{"compound": "SrHgGeSe4", "space_group": "No. 40", "method": "DFT-PBEsol", "hole mass (harmonic mean over directions) [m_e]": 0.560}
{"compound": "URuB4", "space_group": "No. 65", "system": "uniaxial strain ε = +3% along [001]", "method": "MACE-MPA-0 (machine-learned potential)", "energy relative to the unstrained cell [meV/atom]": 10.54, "uniaxial stress, positive in tension [GPa]": 11.90}
{"compound": "GeSb2Te4", "space_group": "No. 160", "observed": "GeSb2Te4 (stable, layered, R-3m): density 6.467 g/cm³ (calculated from lattice parameters)", "method": "r²SCAN+rVV10", "lattice constant a [Å]": 4.227, "lattice constant c [Å]": 42.88, "density [g/cm³]": 6.205, "mean distance to the nearest neighbour [Å]": 2.967, "shortest distance from Ge to its first shell of neighbours [Å]": 2.816, "longest distance from Ge to its first shell of neighbours [Å]": 2.816}
{"compound": "InB3NP3", "space_group": "No. 6", "system": "at a pressure of 3 GPa", "method": "DFT-PBEsol", "volume [Å³/atom]": 12.7}
{"compound": "PtV2S6", "space_group": "C2/m", "system": "at 3 GPa", "method": "PBEsol+DMFT", "largest lasting moment of a d shell in the paramagnet [μB]": 0.035, "largest instantaneous moment of a d shell [μB]": 1.749, "mass enhancement of the quasiparticles": 1.060}
{"compound": "MgCuSn2Sb4", "space_group": "No. 82", "method": "DFT-r2SCAN", "formation energy [eV/atom]": -0.06}
{"compound": "TaWNb2Si4As4", "space_group": "No. 107", "method": "DFT-HSE06", "volume [Å³/atom]": 15.7}
{"compound": "Ag2HgSiS3Te", "space_group": "No. 8", "system": "+2% (010) biaxial strain", "method": "DFT-HSE06", "volume [Å³/atom]": 25.1}
{"compound": "Hg2Cd4S2Te3Se", "space_group": "No. 8", "method": "Stillinger-Weber (force field)", "lowest optical phonon at the zone centre (negative if imaginary) [cm⁻¹]": 41.26}
{"compound": "Al4CO4", "space_group": "No. 36", "observed": "Al4CO4 (orthorhombic): refractive index 2.01 (at 589 nm, greatest principal value)", "method": "G0W0+BSE", "refractive index at 589 nm with excitons": 1.853}
{"compound": "Ba2Zn2As2O", "space_group": "No. 139", "method": "MACE-MPA-0 (machine-learned potential)", "formation energy [eV/atom]": -0.96}
{"compound": "Sr3PbO4", "space_group": "No. 221", "system": "constrained to the Sr3CaO4 lattice", "method": "MACE-MPA-0 (machine-learned potential)", "longitudinal speed of sound in a polycrystal [km/s]": 5.186, "transverse speed of sound in a polycrystal [km/s]": 2.876, "elastic Debye temperature [K]": 372.6}
{"compound": "Mg3Al2P4", "space_group": "No. 15", "method": "DFT-HSE06", "theoretical smallest direct gap [eV]": 2.203, "median energy of the optical transitions [eV]": 5.351}
{"compound": "Fe4Rh5Zn", "space_group": "P4/mmm", "method": "MACE-MPA-0 (machine-learned potential)", "elastic constant C44 [GPa]": 104.4, "Poisson's ratio (Hill average)": 0.347, "longitudinal speed of sound in a polycrystal [km/s]": 5.350, "transverse speed of sound in a polycrystal [km/s]": 2.591, "elastic Debye temperature [K]": 361.7}
{"compound": "Ag2InCl5", "space_group": "No. 63", "method": "SOGGA", "theoretical smallest direct gap [eV]": 1.639}
{"compound": "Ba2PbBr3I3", "space_group": "No. 190", "method": "DFT-r2SCAN", "formation energy [eV/atom]": -1.99}